{"formula": "PbPdO2", "sg": "Imma", "xc": "DFT (PBE)", "maximum first-shell bond length around oxygen [angstrom]": 2.061}
{"formula": "orthorhombic Cd₂MnO₄", "sg": "Fmmm", "case": "at a pressure of 7.5 GPa", "xc": "DFT (PBEsol)", "maximum first-shell bond length around oxygen [angstrom]": 2.147, "ΔV/V [%]": -3.794}
{"formula": "orthorhombic ordered Sn₀.₂₅Ge₀.₂₅Si₀.₅O₂", "sg": "Imm2", "case": "under biaxial strain of +1% in the (001) plane", "xc": "DFT (PBEsol)", "maximum first-shell bond length around oxygen [angstrom]": 2.026, "(001) out-of-plane strain [%]": -0.547}
{"formula": "Mg4HfSiO8", "sg": "C2/m", "case": "-2% uniaxial strain along [010]", "xc": "DFT (PBE)", "maximum first-shell bond length around oxygen [angstrom]": 2.145, "average Poisson strain [%]": 0.564}
{"formula": "columbite-type calcium metaniobate", "case": "under biaxial strain of -0.75% in the (001) plane", "xc": "DFT (LDA)", "maximum first-shell bond length around oxygen [angstrom]": 2.056, "(001) out-of-plane strain [%]": 0.546}
{"formula": "orthorhombic ordered Ba₀.₅Sr₀.₅TaO₃", "sg": "Amm2", "case": "at a pressure of 8 GPa", "xc": "DFT (PBE)", "maximum first-shell bond length around oxygen [angstrom]": 2.093, "ΔV/V [%]": -4.902}
{"formula": "orthorhombic SnPbZrTiO₆", "sg": "Imm2", "case": "under biaxial strain of +2.4% in the (001) plane", "xc": "DFT (r2SCAN)", "maximum first-shell bond length around oxygen [angstrom]": 2.126, "(001) out-of-plane strain [%]": -3.644}
{"formula": "orthorhombic Si₂GeO₆", "sg": "C222", "case": "under biaxial strain of +1.2% in the (100) plane", "xc": "DFT (PBEsol)", "maximum first-shell bond length around oxygen [angstrom]": 1.753, "(100) out-of-plane strain [%]": -1.191}